Simulation summary

Task: estimate the r2SCAN+rVV10 result for Sc3Ag2CsTe6 (C2/m).
Answer: Te 5s PDOS per atom integrated over occupied states 1.8, occupied Te 5s band center relative to the valence band maximum -11.14 eV, Te 5p PDOS per atom integrated over occupied states 4.7 and occupied Te 5p band center relative to the valence band maximum -2.59 eV